Simulation summary

Calculations on a Ga atom (bonded to 4 O at 1.83 to 1.90 Å) in low-density a-InGaZnO₄ model with ρ = 4.75 g·cm⁻³ (pristine, quenched model 7) with r2SCAN with semicore states (remark: such values missed their lab check; a learned potential made the glass) yield a quadrupole coupling C_Q of ⁷¹Ga of -19.9 MHz.